Calculated properties

Crystal  Symmetry  Functional  Remark  Highest Γ-point phonon frequency [1/cm]
ZrSnN2  No. 166  DFT-HSE06  without LO-TO splitting  559
V2Mo3O14  No. 7  r2SCAN+U  without LO-TO splitting  1066